DFT results

GGA-PBEsol run on Al-doped anatase TiO2 with 2 Al substituting for Ti and 1 oxygen vacancy per 8 formula units, one quasirandom arrangement, vanishing stress tensor, sp. gr. P-1, ideal anatase crystal axes labeled so that a ≤ b (remark: the same calculation in r2SCAN+rVV10 missed its lab check; the anatase cell is partly reconstructed) finished: soft TO mode frequency for E ∥ a = 355 cm-1, frequency of the soft mode polarized along b = 66 cm-1, soft-mode frequency along the c axis = 66 cm-1, relative weight of the soft mode in the phonon part of the permittivity (E ∥ a) = 0.11, soft-mode dielectric strength normalised to the sum over all polar phonons (E ∥ b) = 0.16, Δε_soft/ε_ion along c = 0.12
GGA-PBEsol run on LaAlO3 perovskite, epitaxial (110) film, +2% in-plane biaxial strain, C2/c symmetry, axes a_pc ≤ b_pc (remark: the same calculation in r2SCAN+rVV10 missed its lab check; r2SCAN+rVV10 missed a lab check of how strain shifts anatase's soft mode) finished: soft TO mode frequency for E ∥ a = 150 cm-1, frequency of the soft mode polarized along b = 150 cm-1, soft-mode frequency along the c axis = 150 cm-1, relative weight of the soft mode in the phonon part of the permittivity (E ∥ a) = 0.18, soft-mode dielectric strength normalised to the sum over all polar phonons (E ∥ b) = 0.17, Δε_soft/ε_ion along c = 0.58
GGA-PBEsol run on SrTiO3 (perovskite, 4 f.u. cell, 1 Y in place of Ti, 1 F in place of O), minimum-energy configuration among those sampled, fully optimized, P1 symmetry, a ≤ b ≤ c in pseudocubic notation (remark: the same calculation in r2SCAN+rVV10 missed its lab check; the cell is polar, so this may be a frozen ferroelectric's response; omits the quantum motion that keeps real SrTiO3 non-polar) finished: soft TO mode frequency for E ∥ a = 64 cm-1, frequency of the soft mode polarized along b = 157 cm-1, soft-mode frequency along the c axis = 280 cm-1, relative weight of the soft mode in the phonon part of the permittivity (E ∥ a) = 0.20, soft-mode dielectric strength normalised to the sum over all polar phonons (E ∥ b) = 0.15, Δε_soft/ε_ion along c = 0.32
DFT-LDA run on Ti-site co-doped Ruddlesden-Popper Sr4Ti3O10 (1 Al + 1 Nb per 2-formula-unit cell), lowest arrangement found, stress-free, space group C2/m, the ideal Ruddlesden-Popper cell's axes a ≤ b (remark: the same calculation in r2SCAN+rVV10 missed its lab check; its symmetry isn't settled) finished: soft TO mode frequency for E ∥ a = 135 cm-1, frequency of the soft mode polarized along b = 136 cm-1, soft-mode frequency along the c axis = 180 cm-1, relative weight of the soft mode in the phonon part of the permittivity (E ∥ a) = 0.60, soft-mode dielectric strength normalised to the sum over all polar phonons (E ∥ b) = 0.64, Δε_soft/ε_ion along c = 0.33
r²SCAN+rVV10 run on NaCl-type MgO–CaO superlattice with (110) orientation, 2 and 2 cation planes in turn, stress-free, space group Pmmn, pseudocubic axes a ≤ b (remark: this method missed its lab check) finished: soft TO mode frequency for E ∥ a = 270 cm-1, frequency of the soft mode polarized along b = 270 cm-1, soft-mode frequency along the c axis = 113 cm-1, relative weight of the soft mode in the phonon part of the permittivity (E ∥ a) = 0.34, soft-mode dielectric strength normalised to the sum over all polar phonons (E ∥ b) = 0.34, Δε_soft/ε_ion along c = 0.94
r²SCAN+rVV10 run on Ruddlesden-Popper Sr2TiO4 with 2 K for Sr and 2 Ta for Ti in 4 formula units, lowest arrangement found, stress-free, space group P4mm, the ideal Ruddlesden-Popper cell's axes a ≤ b (remark: this method missed its lab check; functionals disagree on whether it's polar; the cell is polar, so this may be a frozen ferroelectric's response) finished: soft TO mode frequency for E ∥ a = 55 cm-1, frequency of the soft mode polarized along b = 55 cm-1, soft-mode frequency along the c axis = 120 cm-1, relative weight of the soft mode in the phonon part of the permittivity (E ∥ a) = 0.19, soft-mode dielectric strength normalised to the sum over all polar phonons (E ∥ b) = 0.19, Δε_soft/ε_ion along c = 0.18
GGA-PBEsol run on perovskite-phase SrTiO3 with Hf occupying 1 of the Ti sites in 4 formula units, epitaxial (001) film, +1% in-plane biaxial strain, P1 symmetry, axes a_pc ≤ b_pc (remark: the same calculation in r2SCAN+rVV10 missed its lab check; for one orientation of the dopants; the cell is polar, so this may be a frozen ferroelectric's response; r2SCAN+rVV10 missed a lab check of how strain shifts anatase's soft mode; omits the quantum motion that keeps real SrTiO3 non-polar) finished: soft TO mode frequency for E ∥ a = 155 cm-1, frequency of the soft mode polarized along b = 48 cm-1, soft-mode frequency along the c axis = 118 cm-1, relative weight of the soft mode in the phonon part of the permittivity (E ∥ a) = 0.16, soft-mode dielectric strength normalised to the sum over all polar phonons (E ∥ b) = 0.15, Δε_soft/ε_ion along c = 0.10
DFT-LDA run on rock-salt MgO with 1 Be for Mg in 16 formula units, (001) film clamped to the lattice of TiN, space group Cm, pseudocubic axes a ≤ b (remark: the same calculation in r2SCAN+rVV10 missed its lab check; r2SCAN+rVV10 missed a lab check of how strain shifts anatase's soft mode) finished: soft TO mode frequency for E ∥ a = 385 cm-1, frequency of the soft mode polarized along b = 385 cm-1, soft-mode frequency along the c axis = 407 cm-1, relative weight of the soft mode in the phonon part of the permittivity (E ∥ a) = 0.15, soft-mode dielectric strength normalised to the sum over all polar phonons (E ∥ b) = 0.15, Δε_soft/ε_ion along c = 0.11
r²SCAN+rVV10 run on rutile TiO2 with 2 Ga_Ti and 1 V_O per 8-f.u. cell, lowest-energy arrangement considered, (101) film with in-plane lattice parameters fixed to those of SnO2, SG P1, axes as in ideal rutile (remark: this method missed its lab check; for one orientation of the dopants; the cell is polar, so this may be a frozen ferroelectric's response; r2SCAN+rVV10 missed a lab check of how strain shifts anatase's soft mode; undoped rutile TiO2 comes out much too soft) finished: soft TO mode frequency for E ∥ a = 59 cm-1, frequency of the soft mode polarized along b = 59 cm-1, soft-mode frequency along the c axis = 110 cm-1, relative weight of the soft mode in the phonon part of the permittivity (E ∥ a) = 0.55, soft-mode dielectric strength normalised to the sum over all polar phonons (E ∥ b) = 0.35, Δε_soft/ε_ion along c = 0.39
r²SCAN+rVV10 run on a (001) superlattice of anatase TiO2 and GeO2, 1 and 1 cation planes in turn, stress-free, space group I-4m2, the ideal anatase cell's axes a ≤ b (remark: this method missed its lab check) finished: soft TO mode frequency for E ∥ a = 319 cm-1, frequency of the soft mode polarized along b = 319 cm-1, soft-mode frequency along the c axis = 467 cm-1, relative weight of the soft mode in the phonon part of the permittivity (E ∥ a) = 0.27, soft-mode dielectric strength normalised to the sum over all polar phonons (E ∥ b) = 0.27, Δε_soft/ε_ion along c = 0.95
r²SCAN+rVV10 run on N-substituted rutile TiO2 with interstitial hydrogen (8-f.u. supercell, 1 N_O, 1 H_i), stress-free Cm structure, most stable atomic arrangement found, ideal rutile cell setting (a ≤ b) (remark: this method missed its lab check; undoped rutile TiO2 comes out much too soft) finished: soft TO mode frequency for E ∥ a = 63 cm-1, frequency of the soft mode polarized along b = 63 cm-1, soft-mode frequency along the c axis = 30 cm-1, relative weight of the soft mode in the phonon part of the permittivity (E ∥ a) = 0.30, soft-mode dielectric strength normalised to the sum over all polar phonons (E ∥ b) = 0.19, Δε_soft/ε_ion along c = 0.12
r²SCAN+rVV10 run on perovskite-phase SrZrO3 with Ca occupying 6 of the Sr sites in 8 formula units, one stress-free SQS supercell, P21/m symmetry, a_pc ≤ b_pc ≤ c_pc (remark: this method missed its lab check) finished: soft TO mode frequency for E ∥ a = 100 cm-1, frequency of the soft mode polarized along b = 109 cm-1, soft-mode frequency along the c axis = 194 cm-1, relative weight of the soft mode in the phonon part of the permittivity (E ∥ a) = 0.48, soft-mode dielectric strength normalised to the sum over all polar phonons (E ∥ b) = 0.14, Δε_soft/ε_ion along c = 0.14
DFT-LDA run on Ruddlesden-Popper Sr2TiO4 with 2 La for Sr and 2 Sc for Ti in 4 formula units, lowest arrangement found, stress-free, space group Pc, the ideal Ruddlesden-Popper cell's axes a ≤ b (remark: the same calculation in r2SCAN+rVV10 missed its lab check) finished: soft TO mode frequency for E ∥ a = 155 cm-1, frequency of the soft mode polarized along b = 155 cm-1, soft-mode frequency along the c axis = 210 cm-1, relative weight of the soft mode in the phonon part of the permittivity (E ∥ a) = 0.18, soft-mode dielectric strength normalised to the sum over all polar phonons (E ∥ b) = 0.18, Δε_soft/ε_ion along c = 0.28
r²SCAN+rVV10 run on Hf-substituted anatase TiO2 (1 Hf on Ti sites per 8 formula units), (001) epilayer, biaxial strain 0%, SG P-42m, parent anatase axes, a ≤ b (remark: this method missed its lab check; r2SCAN+rVV10 missed a lab check of how strain shifts anatase's soft mode) finished: soft TO mode frequency for E ∥ a = 100 cm-1, frequency of the soft mode polarized along b = 100 cm-1, soft-mode frequency along the c axis = 307 cm-1, relative weight of the soft mode in the phonon part of the permittivity (E ∥ a) = 0.29, soft-mode dielectric strength normalised to the sum over all polar phonons (E ∥ b) = 0.29, Δε_soft/ε_ion along c = 0.41
GGA-PBEsol run on rock-salt MgO, (001) film at -2% biaxial strain, space group I4/mmm, pseudocubic axes a ≤ b (remark: the same calculation in r2SCAN+rVV10 missed its lab check; r2SCAN+rVV10 missed a lab check of how strain shifts anatase's soft mode) finished: soft TO mode frequency for E ∥ a = 456 cm-1, frequency of the soft mode polarized along b = 456 cm-1, soft-mode frequency along the c axis = 340 cm-1, relative weight of the soft mode in the phonon part of the permittivity (E ∥ a) = 1, soft-mode dielectric strength normalised to the sum over all polar phonons (E ∥ b) = 1, Δε_soft/ε_ion along c = 1
GGA-PBEsol run on rutile TiO2 with 2 Al_Ti and 1 V_O per 24-f.u. cell, stress-free Cm structure, most stable atomic arrangement found, ideal rutile cell setting (a ≤ b) (remark: the same calculation in r2SCAN+rVV10 missed its lab check; functionals disagree on whether it's polar; the cell is polar, so this may be a frozen ferroelectric's response; undoped rutile TiO2 comes out much too soft) finished: soft TO mode frequency for E ∥ a = 68 cm-1, frequency of the soft mode polarized along b = 68 cm-1, soft-mode frequency along the c axis = 34 cm-1, relative weight of the soft mode in the phonon part of the permittivity (E ∥ a) = 0.17, soft-mode dielectric strength normalised to the sum over all polar phonons (E ∥ b) = 0.17, Δε_soft/ε_ion along c = 0.85
GGA-PBEsol run on anatase TiO2:In,Ta (2 In and 2 Ta at Ti sites, 8-formula-unit cell), energetically most favorable arrangement found, stress-free (P-1), referred to the ideal anatase cell with a ≤ b (remark: the same calculation in r2SCAN+rVV10 missed its lab check) finished: soft TO mode frequency for E ∥ a = 124 cm-1, frequency of the soft mode polarized along b = 46 cm-1, soft-mode frequency along the c axis = 263 cm-1, relative weight of the soft mode in the phonon part of the permittivity (E ∥ a) = 0.12, soft-mode dielectric strength normalised to the sum over all polar phonons (E ∥ b) = 0.28, Δε_soft/ε_ion along c = 0.12
r²SCAN+rVV10 run on SrTiO3 perovskite, (110) film at +3% biaxial strain, space group Cc, pseudocubic axes a ≤ b (remark: this method missed its lab check; the cell is polar, so this may be a frozen ferroelectric's response; r2SCAN+rVV10 missed a lab check of how strain shifts anatase's soft mode; omits the quantum motion that keeps real SrTiO3 non-polar) finished: soft TO mode frequency for E ∥ a = 77 cm-1, frequency of the soft mode polarized along b = 77 cm-1, soft-mode frequency along the c axis = 66 cm-1, relative weight of the soft mode in the phonon part of the permittivity (E ∥ a) = 0.10, soft-mode dielectric strength normalised to the sum over all polar phonons (E ∥ b) = 0.10, Δε_soft/ε_ion along c = 0.25
r²SCAN+rVV10 run on perovskite BaTiO3 with 1 Ca substituting for Ti and 1 O vacancy per 8 formula units, minimum-energy configuration among those sampled, fully optimized, P1 symmetry, a ≤ b ≤ c in pseudocubic notation (remark: this method missed its lab check; a lower form of the perovskite cell exists; functionals give different space groups; the cell is polar, so this may be a frozen ferroelectric's response) finished: soft TO mode frequency for E ∥ a = 52 cm-1, frequency of the soft mode polarized along b = 152 cm-1, soft-mode frequency along the c axis = 164 cm-1, relative weight of the soft mode in the phonon part of the permittivity (E ∥ a) = 0.35, soft-mode dielectric strength normalised to the sum over all polar phonons (E ∥ b) = 0.13, Δε_soft/ε_ion along c = 0.16
GGA-PBEsol run on RP-structured Ca4Hf3O10, fully relaxed, space group P21/c, axes of the ideal Ruddlesden-Popper cell with a ≤ b (remark: the same calculation in r2SCAN+rVV10 missed its lab check; the Ruddlesden-Popper cell can't hold tilts that may lower it) finished: soft TO mode frequency for E ∥ a = 174 cm-1, frequency of the soft mode polarized along b = 174 cm-1, soft-mode frequency along the c axis = 130 cm-1, relative weight of the soft mode in the phonon part of the permittivity (E ∥ a) = 0.15, soft-mode dielectric strength normalised to the sum over all polar phonons (E ∥ b) = 0.15, Δε_soft/ε_ion along c = 0.10
r²SCAN+rVV10 run on anatase TiO2 with 2 In for Ti and 1 O vacancy in 12 formula units, lowest arrangement found, stress-free, space group P1, the ideal anatase cell's axes a ≤ b (remark: this method missed its lab check) finished: soft TO mode frequency for E ∥ a = 131 cm-1, frequency of the soft mode polarized along b = 84 cm-1, soft-mode frequency along the c axis = 365 cm-1, relative weight of the soft mode in the phonon part of the permittivity (E ∥ a) = 0.14, soft-mode dielectric strength normalised to the sum over all polar phonons (E ∥ b) = 0.11, Δε_soft/ε_ion along c = 0.11
GGA-PBEsol run on rock-salt MgO with 1 Be for Mg in 16 formula units, (111) film at +2% biaxial strain, space group Cm, pseudocubic axes a ≤ b ≤ c (remark: the same calculation in r2SCAN+rVV10 missed its lab check; r2SCAN+rVV10 missed a lab check of how strain shifts anatase's soft mode) finished: soft TO mode frequency for E ∥ a = 348 cm-1, frequency of the soft mode polarized along b = 348 cm-1, soft-mode frequency along the c axis = 348 cm-1, relative weight of the soft mode in the phonon part of the permittivity (E ∥ a) = 0.19, soft-mode dielectric strength normalised to the sum over all polar phonons (E ∥ b) = 0.17, Δε_soft/ε_ion along c = 0.17
r²SCAN+rVV10 run on BaZrO3 perovskite, (111) layer biaxially strained by +2%, R-3c space group, pseudocubic axes a, b, c sorted from shortest to longest (remark: this method missed its lab check; r2SCAN+rVV10 missed a lab check of how strain shifts anatase's soft mode) finished: soft TO mode frequency for E ∥ a = 92 cm-1, frequency of the soft mode polarized along b = 92 cm-1, soft-mode frequency along the c axis = 92 cm-1, relative weight of the soft mode in the phonon part of the permittivity (E ∥ a) = 0.43, soft-mode dielectric strength normalised to the sum over all polar phonons (E ∥ b) = 0.33, Δε_soft/ε_ion along c = 0.33
GGA-PBEsol run on perovskite SrTiO3 with 1 Cd for Sr in 8 formula units, stress-free, space group C2, pseudocubic axes a ≤ b ≤ c (remark: the same calculation in r2SCAN+rVV10 missed its lab check; functionals disagree on whether it's polar; the cell is polar, so this may be a frozen ferroelectric's response; omits the quantum motion that keeps real SrTiO3 non-polar) finished: soft TO mode frequency for E ∥ a = 55 cm-1, frequency of the soft mode polarized along b = 75 cm-1, soft-mode frequency along the c axis = 75 cm-1, relative weight of the soft mode in the phonon part of the permittivity (E ∥ a) = 0.63, soft-mode dielectric strength normalised to the sum over all polar phonons (E ∥ b) = 0.11, Δε_soft/ε_ion along c = 0.11